Calculations on ordered Mg0.25Hg0.25Zn0.5Se [P-4m2] with HSE06 yield a lattice constant a of 4.150 Å, a lattice constant c of 11.82 Å, a density of 5.477 g/cm³, a mean distance to the nearest neighbour of 2.517 Å, a shortest distance from Mg to its first shell of neighbours of 2.569 Å and a longest distance from Mg to its first shell of neighbours of 2.569 Å.